DFT results

Crystal  Space group  Case  Method  Remark  Result
InSe  -  sheet, -0.5% biaxial strain in its plane  DFT-PBE  without LO-TO splitting  highest zone-center phonon 219 cm-1
AlAs4GaIn2  Pm, #6  under biaxial strain of +2.25% in the (010) plane  PBE+rVV10L  -  calculated band gap 0.00 eV
Ba2SbVO6  Amm2  on the lattice of Pb2SbVO6  DFT-PBE  -  mean distance to the nearest neighbour 1.953 Å; mean distance from the Ba site to its 5 nearest neighbours 2.649 Å
HfN3Zr2  C2/m, #12  -3% [001] uniaxial strain  SevenNet-0 (machine-learned potential)  -  volume 12.0 Å³/atom